bare ruthenium(0001), (dimethylamino)trimethylsilane adsorbed, simulation cell cross-section 1.01 nm²
functional: r²SCAN+rVV10
shortest nitrogen–ruthenium distance, from the molecule to the surface: 2.35 Å
Δd_max(Si–N)/d0 upon adsorption: 5 %
total Bader charge of the adsorbed molecule: 0.03 e